Computed values

Formula  Space group  System  Method  Remark  Result
corundum (aluminum oxide)  -  zirconium atom occupying an aluminum lattice site, spin state with total moment 1 μB for defect charge 0 and 2 μB for defect charge -1  HISS  such values missed their lab check  lattice relaxation energy in charge state 0, starting from the relaxed structure of charge state -1 1.18 eV; Huang–Rhys factor in charge state 0, starting from the geometry of charge state -1 15; energy of the effective phonon mode at charge 0, 1D configuration coordinate for the 0/-1 transition 69 meV; lattice relaxation energy in charge state -1, starting from the relaxed structure of charge state 0 1.19 eV; Huang–Rhys factor in charge state -1, starting from the geometry of charge state 0 16; energy of the effective phonon mode at charge -1, 1D configuration coordinate for the 0/-1 transition 67 meV
bare Al(111)  -  band of the rock of CH3 bonded to N (the 2nd highest in wavenumber of 3 such; one mode per cell) at the reacting site after the step SiMe3* → SiMe2* + Me* (earlier: SiMe3(NMe2) dissociates at its bond to NMe2), 1.1 nm² cell  r2SCAN+rVV10  not checked against measurements; the product may have lower forms  I_IR per cell (E ⊥ surface) 0.6 km/mol
tetragonal P42/nmc HfO2 with Ca and W substituting 6.25% and 6.25% of the cations, respectively  -  zero stress, one Hf28Ca2W2O64 special quasirandom structure (SQS)  DFT (PBEsol)  not checked against measurements; the tetragonal cell is distorted, and is tetragonal only on average  short lattice constant of the pseudocubic cell 5.066 Å; middle pseudocubic lattice parameter 5.070 Å; longest cell edge in the pseudocubic setting 5.225 Å
reactant complex of the gas-phase reaction MoO2(acac)2 + cyclo[NHSiH2NHSiH2] → MoO(cyclo[NSiH2NHSiH2])(acac)2(OH)  -  singlet; second reactant: a molecular model of a silazane ring of two Si; surface modeled: silicon nitride; acac: acetylacetonate  ωB97X-D3(BJ)  -  H-N internuclear distance for the bond broken in going from reactants to products 1.01 Å; Mayer bond order (MBO) of the H–N bond cleaved during the reaction 0.93; Mo–N distance (bond formed in the reaction) 3.92 Å; Mo-N Mayer bond order (bond formed by the reaction) 0.00; H–O distance (bond formed in the reaction) 2.14 Å; H-O Mayer bond order (bond formed by the reaction) 0.03
zircon-type ZrSiO4  -  magnesium atom occupying a silicon lattice site  r2SCAN with HSE06 band edges + a polaron self-interaction correction  such peaks were too low in GaN  vertical emission energy for radiative electron capture by the -1 state 3.46 eV
a-InGaZnO (In:Ga:Zn = 2:1:3)  -  O atom (bonded to 4 In; 3.93 Å from the defect) at interstitial H (charge -1; as a hydroxyl; nearest metals Zn at 2.3 Å, In at 2.5 Å, Zn at 2.6 Å, In at 2.8 Å and In at 2.8 Å)  HSE06 on r2SCAN geometries  such values missed their lab check; a learned potential made the glass; it may ionize in a larger cell; metals trap two of the electrons, and in HSE06 such forms are almost never as stable as charge +1; the sign means little, as η is near 1  electric quadrupole coupling constant C_Q of the O-17 nucleus -2.05 MHz
4H-SiC  P63mc  B on Si's site next to S on C's site, 4H polytype, charge +1, Cs symmetry, atom: the defect's B, with 3 C and 1 S as neighbours  HSE06 at r2SCAN's lattice  -  Einstein frequency along the stiffest axis (all other atoms fixed) 714 cm-1
Si dangling bond back-bonded to three O atoms near the SiO2/Si(001) interface  -  3.1 Å into the amorphous SiO2 from interface 1, total charge 0, reaction: Si-Cl + H2O → Si-OH + HCl  HISS  one path at one site in one model; the reactants have a lower arrangement; the products have a lower arrangement; not checked against measurements  reaction energy -0.54 eV
amorphous SiO2 capped with amorphous HfO2  -  interstitial O (charge +2; 1.8 Å into the amorphous HfO2 from the interface; nearest its centre are O at 0.0 Å, Hf at 2.1 Å and Hf at 2.2 Å) in a stack  PBEsol on HSE06 geometries  atoms' shifts narrowly missed their lab check; one small model of the interface; includes a wider rearrangement of the stack; atoms move off their sites  defect-induced O 1s BE shift without final-state effects (mean of 2 atoms 2.8 Å from the defect center, lower signed value of the 2 site types there) 0.91 eV; change in O 1s binding energy on introducing the defect (initial-state model, single atom, higher in value of 2 kinds of site 2.8 Å from the defect centre) 3.29 eV; defect-induced O 1s BE shift in the initial-state approximation (one atom, 2.9 Å from the defect center) 0.45 eV; defect-induced O 1s BE shift in the initial-state approximation (one atom, 3.0 Å from the defect center) 0.58 eV; defect-induced initial-state O 1s binding-energy shift for one atom 3.1 Å from the defect center (lower-valued of 2 site types at that distance) 0.81 eV; change in O 1s binding energy on introducing the defect (initial-state model, single atom, higher in value of 2 kinds of site 3.1 Å from the defect centre) 2.97 eV
reaction CO2* → CO* + O* on Rh(211) precovered with 9.4 CO per nm²  -  cell cross-section 1.07 nm^2  RPBE//rev-vdW-DF2  the reactant is unbound in this method, so this means little  activation energy from the adsorbed reactant 2.31 eV
periodic (001) heterostructure of alternating SrTiO3 and CaTiO3 perovskite layers  -  1 and 3 cation planes in turn, stress-free, space group Pmc21, pseudocubic axes a ≤ b, single domain at 0 K and fixed strain  r2SCAN+rVV10 with PBEsol's Born charges and ε∞  this method missed its lab check; omits the quantum motion that keeps real SrTiO3 non-polar  mean out-of-plane relative permittivity over a field sweep of ±1 MV cm⁻¹ 181; field-induced out-of-plane polarization at 1 MV/cm 15.96 μC/cm²; energy-storage density W at E = 1 MV/cm (E ⊥ layers) 6.15 J/cm³
a-InGaZnO (In:Ga:Zn = 2:1:1)  -  Zn atom (bonded to 4 O; 3.89 Å from the defect) at an O vacancy (charge +2; the missing O was bonded to 1 In, 2 Ga and 1 Zn; nearest metals Ga at 2.1 Å, Ga at 2.3 Å, In at 2.7 Å, Ga at 3.0 Å and Zn at 3.0 Å)  LAK on r2SCAN geometries  such values missed their lab check; a learned potential made the glass; includes a lasting rearrangement of the glass  ⁶⁷Zn quadrupole coupling constant (C_Q) 21.0 MHz